DFT results

Sr2TiSnO6 (Fm-3m), +2% biaxial strain in the (001) plane
functional: GGA-PBEsol
strain energy Es: 10.10 meV per atom
avg. in-plane stress (+ = tension): 6.432 GPa

Zn3Cd (Pmm2, #25), uniaxial strain ∥ [010]: +0.8%
functional: MACE-MPA-0 (machine-learned potential)
strain energy Es: 0.107 meV per atom
uniaxial stress (+ tensile, − compressive): 0.238 GPa

Zn2PBr, ultrathin sheet, uniaxial strain of -1.5% parallel to the shortest primitive vector
functional: r²SCAN+D3(BJ)
strain energy Es: 1.462 meV per atom
uniaxial stress (tension positive): -0.906 N/m

SnSi3O8 (Pmm2, #25), uniaxial strain ∥ [001]: -2%
functional: rigid-ion Morse (force field)
strain energy Es: 5.074 meV per atom
uniaxial stress (+ tensile, − compressive): -9.056 GPa

MnMg6LiO8 (P4/mmm, #123), under biaxial strain of +2% in the (100) plane
functional: PET-OMat-S (machine-learned potential)
strain energy Es: 6.106 meV per atom
avg. in-plane stress (+ = tension): 4.789 GPa

Pd6AlBi (P4/mmm), -0.5% uniaxial strain along [001]
functional: PET-MAD-S 1.6 (machine-learned potential)
strain energy Es: 0.130 meV per atom
uniaxial stress (+ tensile, − compressive): -0.528 GPa

CuLiB2C2 (Imm2, #44), uniaxial strain ∥ [001]: -0.8%
functional: GGA-PBEsol
strain energy Es: 0.838 meV per atom
uniaxial stress (+ tensile, − compressive): -3.964 GPa

vacancy-ordered double perovskite K2PtBr6 (Fm-3m), +1.5% biaxial strain in the (001) plane
functional: LDA
strain energy Es: 0.855 meV per atom
avg. in-plane stress (+ = tension): 0.335 GPa

CuAuNa4P2 (C2/m, #12), under biaxial strain of -1.5% in the (100) plane
functional: SevenNet-0 (machine-learned potential)
strain energy Es: 1.521 meV per atom
avg. in-plane stress (+ = tension): -0.823 GPa

Al2InN3 (Cmc21, #36), under biaxial strain of -1% in the (001) plane
functional: PET-OMat-S (machine-learned potential)
strain energy Es: 2.966 meV per atom
avg. in-plane stress (+ = tension): -3.948 GPa

SnGe7 (R3m, #160), under biaxial strain of -1.5% in the (0001) plane
functional: MACE-MPA-0 (machine-learned potential)
strain energy Es: 4.810 meV per atom
avg. in-plane stress (+ = tension): -2.157 GPa

Hf3ZrO8 (P-4m2), -0.8% biaxial strain in the (110) plane
functional: LDA
strain energy Es: 2.292 meV per atom
avg. in-plane stress (+ = tension): -4.111 GPa

HfO2 (Pca21), +2.4% biaxial strain in the (001) plane
functional: GGA-PBEsol
remark: doubtful
strain energy Es: 17.24 meV per atom

CuPt5Mn6 (Pmmm, #47), under biaxial strain of -1.6% in the (010) plane
functional: MACE-MPA-0 (machine-learned potential)
strain energy Es: 2.994 meV per atom
avg. in-plane stress (+ = tension): -2.057 GPa

InNi2Ag3 (P-6m2, #187), under biaxial strain of +1% in the (0001) plane
functional: r²SCAN
remark: doubtful
strain energy Es: 1.648 meV per atom

CrMoW2N4 (P-3m1, #164), uniaxial strain ∥ [0001]: -2%
functional: r²SCAN
remark: doubtful
strain energy Es: 8.378 meV per atom
uniaxial stress (+ tensile, − compressive): -14.21 GPa

InCu7O4 (P2/m), -1.5% biaxial strain in the (100) plane
functional: GGA-PBE
strain energy Es: 1.078 meV per atom
avg. in-plane stress (+ = tension): -0.747 GPa

ZnCdCl4, ultrathin sheet, biaxial in-plane strain ε = +0.5%
functional: PET-OMat-S (machine-learned potential)
strain energy Es: 0.285 meV per atom
mean in-plane 2D stress (positive = tensile): 0.222 N/m

IrCoNi2Si4 (Pm), +1.2% biaxial strain in the (001) plane
functional: PET-MAD-S 1.6 (machine-learned potential)
strain energy Es: 3.349 meV per atom
avg. in-plane stress (+ = tension): 3.509 GPa

SnSiO4 (Cmmm, #65), under biaxial strain of +0.8% in the (100) plane
functional: CHGNet 0.3.0+D3(BJ) (machine-learned potential)
strain energy Es: 1.826 meV per atom
avg. in-plane stress (+ = tension): 3.445 GPa

TiGeO4 (Pmmm, #47), uniaxial strain ∥ [100]: +2%
functional: rigid-ion Morse (force field)
strain energy Es: 4.849 meV per atom
uniaxial stress (+ tensile, − compressive): 7.705 GPa

NbVSr2O6 (P4/mmm, #123), under biaxial strain of -0.75% in the (001) plane
functional: PET-OMat-S (machine-learned potential)
strain energy Es: 1.556 meV per atom
avg. in-plane stress (+ = tension): -2.546 GPa

TiNbAlC (P-3m1), -1.2% uniaxial strain along [1-100]
functional: PET-OMat-S (machine-learned potential)
strain energy Es: 1.745 meV per atom
uniaxial stress (+ tensile, − compressive): -3.231 GPa

AlGaPAs (Pmm2, #25), under biaxial strain of +0.5% in the (001) plane
functional: LDA
strain energy Es: 0.417 meV per atom
avg. in-plane stress (+ = tension): 0.619 GPa